* diamond-cubic Ge (Fd-3m, no. 227), substitutional platinum dopant (PtGe), in its lowest form at each charge: DFT-HSE06 (remark: the spin is unsure) minimum principal component of the elastic dipole tensor for q = 0 (positive = expansive) -4.9 eV, second-largest principal component of the elastic dipole tensor for charge state 0 (positive if the defect expands the lattice) -4.9 eV, largest eigenvalue of the defect force-dipole tensor at charge 0 (positive when the defect expands the lattice) 7.2 eV
* solid Y(hmds)(C5Me5)2, molecular crystal, space group P-3, 6 formula units per primitive cell, hypothetical packing copied from the La analogue: rev-vdW-DF2 Y-N bond length (avg.) 2.254 Å, Y-C bond length (avg.) 2.703 Å, nearest C–H distance between neighboring molecules 2.55 Å, nearest H–H distance between neighbouring molecules 2.13 Å, nearest C–C distance between neighbouring molecules 3.47 Å
* bare monoclinic-phase HfO2 (001) substrate, C atom (bonded to H, O and 2 C) of intact adsorbed iPrOH, coverage 0.95 per nm²: PBEsol ΔSCF on r2SCAN+rVV10 geometries (remark: its lab check passed, but had no case like this; the surface is metastable, as it has a lower form; at best metastable, as a reacted form is lower; a bond of the surface opens) C 1s binding energy (referenced to the vacuum level of the adsorbate-free surface, calibrated to one measured line) 292.66 eV
* reaction Rh(C2H4)2(Cp)* → Rh(C2H4)(Cp)* + C2H4* on Rh(111) precovered with 5.1 O per nm², 1.57 nm² cell: harmonic transition-state theory on r2SCAN+rVV10//rev-vdW-DF2 (remark: the same calculation in rev-vdW-DF2 missed its lab check on clean surfaces' barriers; any barrier to entering the layer is left out; only an estimate, as no saddle converged; the slab's lower magnetic state isn't used; may be too fast, as any rise to the separated fragments isn't counted) log10 of the reactive sticking probability at 300 °C, assuming no blocking by the layer -1.3
* the second intermediate in the aqueous cleavage of the Si-N bond of Si(NH2)2(OH)-NHSiH3 (a cluster model of silicon nitride) by H3PO4, 1 further explicit water, etchant at 1 mol/L, associative path; at this point: adduct: B3LYP-D4/C-PCM Si–N_LG distance (LG: leaving group) 1.724 Å
* RuOF4 on the (0001) surface of ruthenium precovered with 7.9 CO species per nm², 1.02 nm² cell: RPBE//rev-vdW-DF2 (remark: the same calculation in rev-vdW-DF2 missed its lab check on clean surfaces) adsorption energy E_ads (negative = bound) -1.09 eV, adsorption energy difference from the bare surface (positive if weaker) 1.90 eV
* HfZrO4 (Pc, no. 7), substitutional tungsten impurity at the hafnium site paired with a substitutional fluorine impurity at the oxygen site (WHf–FO), polar orthorhombic phase, Hf and Zr in alternate (001) planes, charge +1, spin 1, on the O site with 2 Hf and 1 Zr at a mean 2.11 Å, about C1 symmetry, nucleus: Hf with 7 O at 2.05 to 2.26 Å, 3.48 Å from the atom with the most spin: r2SCAN on HSE06 geometries net spin within the atom's Voronoi cell 0.005 electrons
* HfC (Fm-3m), in tension along [100], other stresses relaxed: DFT-PBEsol tensile Cauchy stress σ at a strain of 1% 4.87 GPa, tensile Cauchy stress σ at a strain of 2.5% 11.3 GPa, tensile Cauchy stress σ at a strain of 5% 19.7 GPa, tensile Cauchy stress σ at a strain of 7.5% 25.8 GPa
* AlFI3 adsorbed on the ZrAl3(110) surface, D0₂₃ structure, Al-terminated: rev-vdW-DF2 (remark: some starts fell apart, so it may be short-lived) adsorbate net charge from Bader charge analysis -0.88 e, adsorption-induced work function change at a coverage of one adsorbate per 1.47 nm² 0.39 eV, top harmonic vibrational frequency of the adsorbed species 570 cm⁻¹
* monoclinic ZrO2 (P2_1/c, no. 14), substitutional titanium impurity at the zirconium site paired with a substitutional lanthanum impurity at the zirconium site (TiZr–LaZr), charge -2, spin 1/2, about C1 symmetry, nucleus: O with 1 Ti at 1.92 Å, 1 Zr at 2.05 Å and 1 La at 2.27 Å, 1.92 Å from the atom with the most spin: DFT-HSE06 spin-up minus spin-down p occupation in the atom's PAW sphere -0.003 electrons
* an extra Sc atom in hydrogenated amorphous silicon carbide (SiC:H) with 42% H, charge +1, mean over cells: DFT-r2SCAN (remark: the glass is a bond-switching model) N↑ − N↓ in the initial state of migration 0.0 μ_B, nearest-neighbour distance of Sc in the initial state of migration 1.91 Å, strain energy of the amorphous host at the initial state of the hop 3.56 eV
* single Re adatom on one-layer WS2: r2SCAN+rVV10 shortest adatom–S bond length at the saddle point of the hop with the lowest activation energy 2.61 Å, hTS of the easiest hop (zero at the clean surface's outermost atom) 2.06 Å, q_Bader at the saddle point of the easiest hop 0.41 e, magnitude of the adatom's Hirshfeld magnetic moment (spin only) at the easiest hop's transition state 4.73 μ_B
* non-crystalline In–Ga–Zn oxide with [In]:[Ga]:[Zn] = 4:1:1, In atom (bonded to 4 O; to 5 O without the defect; 2.69 Å from the defect) at an O vacancy (charge +2; the missing O was bonded to 4 In; nearest metals In at 2.2 Å, In at 2.4 Å, In at 2.5 Å, In at 2.7 Å and In at 3.6 Å): DFT-r2SCAN (remark: such values missed their lab check, which had only other elements; a learned potential made the glass) ¹¹⁵In quadrupole coupling C_Q (eQV_zz/h) 328 MHz, asymmetry parameter of the nuclear quadrupole interaction 0.64
* Al(N(CH3)2)2(dmap) adsorbed on Al/Cu-terminated η2-CuAl(001) (axes b < c < a), dmap: 1-dimethylamino-2-propoxide: rev-vdW-DF2 minimum bond length from adsorbed-species aluminum to surface copper 2.48 Å, nearest-neighbour distance from adsorbate Al to surface Al 2.74 Å, minimum bond length from adsorbed-species oxygen to surface aluminum 1.94 Å, minimum bond length from adsorbed-species nitrogen to surface aluminum 2.08 Å, r_max(C–C), adsorbate-internal bonds 1.54 Å, aluminum–oxygen bond length in the adsorbate 1.83 Å
* second transition state in the aqueous oxidation of the Ge-H bond of Ge(GeH3)F2-H (a cluster model of germanium) by peracetic acid, 3 further explicit waters, etchant at 1 mol/L, multistep oxidation; at this point: H-O forms, Ge-H breaks, O-O breaks and H transfer: ωB97M-V/SMD//B3LYP-D4 (remark: probably too high, as this functional overestimates saddles with a long O-O bond) Ge-H WBO (bond to leaving group) 0.58, IAO partial charge of the central Ge 1.20 e, leaving-hydrogen IAO charge -0.06 e
* interstitial Al atom in hydrogenated amorphous silicon containing 10 at.% hydrogen, charge +1, mean over cells: r2SCAN+rVV10 on r2SCAN geometries (remark: not checked against measurements; a learned potential made the glass; a saddle is unconfirmed; may be too low, as a lower state was found; a lower path may be missing) diffusion barrier for 10 Å of travel starting at the global-minimum site 1.82 eV
* cubic Y2O3 (Ia-3), Sb on Y's site, on the Y site with 6 O neighbours at a mean 2.28 Å, net spin 1 μB at charge -1 and 0 μB at charge -2: DD-r2SCAN (remark: one charge is never the lowest (negative U); such values missed their lab check) ΔE_rel at q = -1, initial geometry q = -2 1.09 eV, SHR in charge state -1, from the geometry of charge state -2 36, effective phonon energy ħΩ in charge state -1, along the -1/-2 configuration coordinate 25 meV, ΔE_rel at q = -2, initial geometry q = -1 1.20 eV, SHR in charge state -2, from the geometry of charge state -1 37, effective phonon energy ħΩ in charge state -2, along the -1/-2 configuration coordinate 28 meV
* CH3O adsorbed on Mo(110) precovered with 10.7 O per nm², 1.12 nm² cell: rev-vdW-DF2 (remark: this method missed its lab check on clean surfaces; the layer rearranges into a lower form than its reference; the layer has a lower arrangement that the search missed) formation energy E_f with respect to gaseous CH4, H2O and H2 -0.67 eV, adsorption energy difference from the bare surface (positive if weaker) -0.13 eV
* bare NiSi(010), in the setting Pnma, whose b is the shortest axis, N atom (bonded to 2 C and Ta, and to Ni of the surface) of intact adsorbed Ta(NMe2)5, coverage 0.44 per nm²: RPBE ΔSCF on r2SCAN+rVV10 geometries (remark: not checked against measurements; the thin slab distorts; the surface is metastable, as it has a lower form; at best metastable, as a reacted form is lower) core-level N 1s binding-energy shift (relative to N bonded to 2 C and Ta in gaseous Ta(NMe2)5, a mean over 5 such atoms, after adding the adsorbate-free surface's work function) 0.26 eV
* a C dangling bond (backed by three Si) with added O near the interface of SiO2 on the polar faces of 4H-SiC, 0.9 Å into the 4H-SiC from interface 2, the C face, (000-1), of 4H-SiC against SiO2: DFT-r2SCAN (remark: one site in one model; the site was built around H, so may be tight; a lower structure may be missing; not checked against measurements) energy change on passivation with the atomic chemical potential set by O2 molecules and the Fermi level at the center of the 4H-SiC bandgap (negative if energy is released) -1.15 eV, passivation reaction energy (negative if exothermic) from H2O, releasing H2 (Fermi level at mid-gap of 4H-SiC) 1.34 eV
* DEA fragmentation e⁻ + Sc(iPr)Cl2 → iPr⁻ + ScCl2 in the gas phase: CCSD(T)//ωB97X-D3(BJ) (remark: not checked against measurements) thermochemical reaction threshold ΔE(0 K) 3.31 eV
* bare Ir(111) substrate, ordered monolayer of the phosphonic acid C6H7O3P (R-PO(OH)2 → RPO3* + H2, R = phenyl), 5.24 molecules per nm², 2 per cell: optB88-vdW on rev-vdW-DF2 geometries (remark: not checked against measurements; noisy by about 0.05 eV) substrate workfunction (WF) before SAM deposition 5.77 eV
* wurtzite AlN, nitrogen-site vacancy paired with a substitutional germanium impurity at the aluminum site (VN–GeAl), charge -3, spin 1/2, about Cs symmetry, nucleus: Al with 4 N at 1.83 to 2.02 Å, 2.77 Å from the atom with the most spin: DFT-HSE06 (remark: the sign means little, as η is near 1) aluminum-27 nuclear quadrupole coupling eQV_zz/h -8.91 MHz, nuclear quadrupole coupling asymmetry η 0.92
* 4H-SiC, substitutional chlorine impurity at the carbon site paired with a substitutional boron impurity at the silicon site (ClC–BSi), 4H polytype, charge -1, spin 1/2, on the hexagonal site of C and the quasi-cubic site of Si, about C1 symmetry, nucleus: C with 4 Si at 1.83 to 1.89 Å, 1.83 Å from the atom with the most spin: r2SCAN on HSE06 geometries (remark: in a test radical the isotropic part was over 25% off the all-electron value) isotropic ¹³C hyperfine coupling constant 36.7 MHz, axial component b of the carbon-13 hyperfine tensor (A∥ = a + 2b) 2.02 MHz